First-principles data

With RPBE, we obtain for Ti diffusion along the coincidence interface of Rh(111) with Ti-terminated TiN(111) (commensurate 16:13 interface supercell, rotated 13.9°, TiN strained -0.4%/-0.4%) (remark: the same calculation in r2SCAN missed its lab check; an idealized interface; metastable, as the host can rebuild around the defect) an energy barrier for migration along [-101] of the pair formed by Ti on a Rh site and a Rh vacancy of 1.84 eV and an energy barrier for migration along [1-21] of the pair formed by Ti on a Rh site and a Rh vacancy of 1.84 eV.